Computed values

r²SCAN+rVV10 predicts that O8P2RbTa [C2/m] has a magnetic moment of 0.00 μB per atom.

HSE06 with spin-orbit coupling where it matters, over all directions gives spinel magnesium orthogermanate an electron effective mass of 0.36 electron masses.

HSE predicts that CuZn2GaS4 [I-42m] has a calculated least direct gap of 2.68 eV and a calculated band gap with spin-orbit coupling of 2.68 eV.

r²SCAN predicts that La2SnTe [I41/amd] has a magnetic moment of 0.00 μB per atom.

r²SCAN predicts that Al2Ni4Ti3 [P-3m1] has a shear modulus of 57 GPa and a Young's modulus of 154 GPa.

r²SCAN gives Fe2Co2Al [R-3m] a calculated band gap of 0.00 eV.

r²SCAN predicts that a (110)-oriented chalcopyrite copper gallium ditelluride surface has a semilocal ionisation energy of 4.76 eV and a semilocal electron affinity of 4.04 eV.

HSE predicts that BeCu2Se4Sn [I-4] has a calculated least direct gap of 1.30 eV, a density of 5.45 g/cm³ and an energy above competing phases of -3 meV/atom.